First-principles data

AcMn₂PaO₈ (I4̄, no. 82) | r2SCAN+U | hole effective mass mh* in the (001) plane 2.4 m_e | hole mass parallel to the c-axis 43 m_e
BeP (C2/m, no. 12) | DFT-r2SCAN | hole mass along an axis tilted 3° from [101] 0.20 m_e | b-axis hole mass mh,b 0.66 m_e | hole mass along an axis tilted 3° from [101̄] 0.69 m_e
KInGa₂Br₈ (P3̄, no. 147) | r2SCAN+rVV10 | hole effective mass mh* in the (001) plane 7.0 m_e | hole mass parallel to the c-axis 0.66 m_e
Tl3NdEr2S6 (C2/m) | r2SCAN+rVV10 | effective mass of holes along c* 0.20 m_e | hole effective mass along the a axis 0.58 m_e | b-axis hole mass mh,b 0.58 m_e
CoCrPaO₆ (P1̄, no. 2) | r2SCAN+U | effective hole mass along a direction tilted 3° from the normal to the b–c plane 1.9 m_e | hole effective mass mh* at 15° from [010] 5.6 m_e | effective hole mass along a direction tilted 11° from the c axis 8.3 m_e
CuCrSnS₄ (Imma, no. 74) | DFT-r2SCAN | hole effective mass along the a axis 1.1 m_e | hole mass parallel to the c-axis 1.2 m_e | b-axis hole mass mh,b 1.9 m_e
Mo₃SCl₇ (Cm, no. 8) | r2SCAN+U+rVV10 | hole effective mass at 5° from the a axis 3.6 m_e | mh* (5° from c*) 4.7 m_e | b-axis hole mass mh,b 6.2 m_e
C7H15F6N2O2P (P21) | r2SCAN+rVV10 | hole effective mass along the a axis 1.3 m_e | b-axis hole mass mh,b 4.4 m_e
Cs2Pb2TeSe2 (C2/m) | r2SCAN+rVV10 | b-axis hole mass mh,b 0.28 m_e | hole mass along an axis tilted 18° from [101] 6.2 m_e | effective mass of holes in the [101̄] direction 14 m_e
Sr₅Mo₂N₇ (P1̄, no. 2) | DFT-r2SCAN | hole mass along an axis tilted 8° from [11̄0] 5.7 m_e | hole effective mass at 26° from the a axis 6.2 m_e
ErVO4 (I41/amd) | DFT-r2SCAN | hole effective mass mh* in the (001) plane 3.5 m_e | hole mass parallel to the c-axis 6.8 m_e
SrCo(SeO₄)₂ (R3̄, no. 148) | r2SCAN+U | hole effective mass mh* in the (001) plane 3.8 m_e
Ca₆Bi₃As (P2₁/c, no. 14) | r2SCAN+rVV10 | effective hole mass along a direction tilted 17° from the c axis 0.40 m_e | b-axis hole mass mh,b 1.2 m_e | effective hole mass along a direction tilted 17° from the normal to the b–c plane 2.6 m_e
Sr₂Cu₂S₃ (C2/m, no. 12) | DFT-r2SCAN | b-axis hole mass mh,b 0.70 m_e | effective hole mass along a direction tilted 3° from the normal to the b–c plane 1.3 m_e | effective hole mass along a direction tilted 3° from the c axis 3.3 m_e
CuZrF₆ (copper(II) hexafluorozirconate) (P1̄, no. 2) | DFT-r2SCAN | effective mass of holes at 29° to the ac-plane normal 14 m_e | hole effective mass at 6° from the a axis 28 m_e
C₁₁H₂₂INO₂ (P2₁, no. 4) | r2SCAN+rVV10 | b-axis hole mass mh,b 3.3 m_e | effective hole mass along a direction tilted 6° from the normal to the b–c plane 41 m_e
BiSbTe3 (P21/m) | r2SCAN+rVV10 | b-axis hole mass mh,b 0.49 m_e | mh* (10° from c*) 0.63 m_e | hole effective mass at 10° from the a axis 0.69 m_e; vs observed: BiSbTe3 (R-3m): hole mass = 0.14 m_e (single crystal, cyclotron mass, field normal to sample surface, p-type metallic sample, Shubnikov-de Haas oscillations)
RbBeScS₃ (Cmcm, no. 63) | DFT-r2SCAN | hole effective mass along the a axis 0.28 m_e | hole mass parallel to the c-axis 2.1 m_e | b-axis hole mass mh,b 9.8 m_e
Na₄In₃RuO₈ (R3̄m, no. 166) | DFT-r2SCAN | hole effective mass mh* in the (001) plane 3.3 m_e | hole mass parallel to the c-axis 29 m_e
C16H14 (C2/c) | r2SCAN+rVV10 | hole effective mass along the a axis 1.8 m_e | b-axis hole mass mh,b 13 m_e
PrTeCl (P4/nmm, no. 129) | r2SCAN+rVV10 | hole effective mass mh* in the (001) plane 0.30 m_e | hole mass parallel to the c-axis 2.4 m_e
Cs3SiF7 (P4/mbm) | DFT-r2SCAN | hole effective mass mh* in the (001) plane 1.9 m_e
Rb₃GaSe₃ (C2/m, no. 12) | r2SCAN+rVV10 | effective hole mass along a direction tilted 20° from the normal to the b–c plane 2.7 m_e | b-axis hole mass mh,b 2.9 m_e | effective hole mass along a direction tilted 20° from the c axis 8.4 m_e
Pb2SnAs2S6 (P-3) | r2SCAN+rVV10 | hole effective mass mh* in the (001) plane 0.33 m_e | hole mass parallel to the c-axis 0.43 m_e
HgAlBr4 (P-1) | r2SCAN+rVV10 | hole effective mass at 5° from the a axis 1.5 m_e | effective mass of holes at 15° to the ac-plane normal 5.2 m_e | mh* (3° from c*) 7.4 m_e
C₁₈H₁₃Cl₂NO₃ (P1̄, no. 2) | r2SCAN+rVV10 | hole mass along an axis tilted 5° from [110] 8.6 m_e | mh* (6° from c*) 30 m_e
Ba₄CaMn₂MoO₁₂ (R3m, no. 160) | r2SCAN+U | hole effective mass mh* in the (001) plane 4.4 m_e
BaYAuTeSe₂ (Cmcm, no. 63) | r2SCAN+rVV10 | hole effective mass along the a axis 0.23 m_e | hole mass parallel to the c-axis 0.82 m_e | b-axis hole mass mh,b 22 m_e
Ba₂SiSe₃S (P2₁/m, no. 11) | r2SCAN+rVV10 | b-axis hole mass mh,b 0.23 m_e | hole mass parallel to the c-axis 3.9 m_e | hole effective mass perpendicular to the bc plane 29 m_e
C6H16GeI2P2 (P-1) | r2SCAN+rVV10 | mh* (13° from c*) 2.0 m_e | hole mass along an axis tilted 16° from [110] 8.6 m_e | hole mass along an axis tilted 12° from [11̄0] 22 m_e
TiGeMoO₆ (P3̄1c, no. 163) | r2SCAN+U | hole effective mass mh* in the (001) plane 2.2 m_e | hole mass parallel to the c-axis 4.6 m_e
NaAu(CN₃S₂)₂·3H₂O (P1̄, no. 2) | r2SCAN+rVV10 | hole effective mass at 2° from the a axis 2.7 m_e | hole effective mass mh* at 7° from [010] 30 m_e